Q: What does rev-vdW-DF2 give for HNEt2 adsorbed on bare NiSi(010), in the setting Pnma, whose b is the shortest axis (molecular adsorbate, areal density 0.89 nm⁻²) (remark: may include a relaxation of the slab itself; the thin slab distorts; the surface is metastable, as it has a lower form)?
A: The shortest N-Si bond length between adsorbate and surface is 1.98 Å.